Simulation summary

Task: estimate the HSE06-D3(BJ)//r²SCAN+rVV10 result for the reaction O-[C2H5]* + MoCl5 → O-MoCl4* + [C2H5]Cl at a full inhibitor layer of iodoethane (bound by EtI + H* → C2H5* + HI; 4.5 per nm²) on amorphous Al2O3 film surface with an areal OH density of 7.2/nm² (1.11 nm² surface unit cell) (remark: not checked against measurements; one patch of a glass that a learned potential made; the slab has a lower form).
Answer: reaction energy (from the separated reactants to the adsorbed products) -0.89 eV and reaction energy (from the separated reactants to the separated products) -2.04 eV